Simulation summary

## monoclinic ordered InTe₀.₅Se₀.₅ in P2/m
r2SCAN+rVV10 results
remark: doubtful: it includes the strain energy of another functional's geometry
energy of mixing from InTe and InSe in the R-3m structure: 9.668 meV/atom